Crystal & System & Theory & Remark & Valence band maximum of the slab's upper half relative to vacuum [eV] & Local LUMO energy in the slab's upper half (vacuum level as zero) [eV] \\
\hline
OH/H-terminated Ge(100)-(2×1), one OH and one H per dimer, with the OH groups all on one side of the row & 1.28 nm² surface cell & HSE06//r2SCAN+rVV10 & - & -5.29 & -3.54 \\
α-quartz SiO2(10-10) with 7.6 vicinal silanols per nm², after adsorbing 6.1 HCl per nm² & 1.31 nm² surface cell & HSE06//r2SCAN+rVV10 & - & -8.86 & -1.86 \\
initially bare bixbyite Y2O3(111) surface after replacement of 0.5 O/nm² with Br (2 Br per O replaced) & 1.94 nm² surface cell & r2SCAN+rVV10 & - & -6.19 & -2.30 \\
hydroxylated α-Al2O3(1-102), with 4.1 terminal OH and 4.1 bridging OH per nm², after adsorbing 4.9 HCl per nm² & 1.22 nm² surface cell & r2SCAN+rVV10 & the starting surface has a lower form & -7.70 & -1.60 \\
(10-10) surface of GaN, capped with one F per top-layer Ga and one H per top-layer N, after removal of 1.0 N per nm² with 3 F put in place of each & 0.99 nm² surface cell & r2SCAN+rVV10 & a rebuilt layer, which a real surface needn't reach & -8.02 & -5.47 \\
initially clean Si(100)-p(2×2) with buckled dimers after adsorption of 6.8 N atoms per nm² & 1.18 nm² surface cell & HSE06//r2SCAN+rVV10 & a rebuilt layer, which a real surface needn't reach; r2SCAN+rVV10 missed its lab check on level shifts & -5.26 & -4.59 \\
diamond(100)-(2×1) with one H per dimer atom, HF coverage 3.0 nm⁻² & 1.01 nm² surface cell & HSE06//r2SCAN+rVV10 & a rebuilt layer, which a real surface needn't reach; r2SCAN+rVV10 missed its lab check on level shifts & -5.67 & -0.85 \\
fluorinated anatase TiO2(001), with 4.7 terminal F per nm², after replacing 1.6 O per nm² by 2 F each & 1.28 nm² cell & r2SCAN+rVV10 & a rebuilt layer, which a real surface needn't reach & -8.91 & -6.11 \\